DFT results

Q: What does r2SCAN+rVV10 give for orthorhombic Cs2GaKP2 (space group Ibam)?
A: The calculated Eg is 1.43 eV.

Task: estimate the HSE06 result for Rb2PuI2Br4 (space group C2/m).
Answer: calculated Eg 1.90 eV